First-principles data

SnTi2O6 in C222 was studied in r2SCAN (remark: doubtful: it includes the strain energy of another functional's geometry), where its formation energy per atom equals -2.6 eV/atom.
InAgO in C2/m was studied in PBEsol, where its formation energy per atom equals -0.4 eV/atom.
In2As4N3Sb3 in P3m1 was studied in r2SCAN+SOC (remark: doubtful: it includes the strain energy of another functional's geometry), where its formation energy per atom equals 0.4 eV/atom.
Within LDA, In2GaAs3 in P3m1 (remark: doubtful: it includes the strain energy of another functional's geometry) is found to have a formation energy per atom of -0.2 eV/atom.